Computed values

formula	symmetry	case	theory	remark	result
CuAu-I ordered GaInAs2	-	vacant gallium site (Va_Ga), ordered mixed crystal	HSE06	v_Ga can rearrange into a lower defect	spin magnetic moment in the -2 charge state 1 μB; spin magnetic moment in the -3 charge state 0 μB
Sr3Li2	P42/mnm	(100) surface, terminated by a half-occupied layer of Sr, with 2 Li beneath	r2SCAN	-	directionally averaged tensile surface stress 0.1 N/m
ZrCuSiAs-type LaMnAsO	P4/nmm	(101) surface, ending in La over MnO	r2SCAN	-	surface formation energy 1.0 J m-2
InAg2Mg	Fm-3m	(111) surface, Ag-terminated, with Mg beneath	r2SCAN	-	E_vac − EF 3.9 eV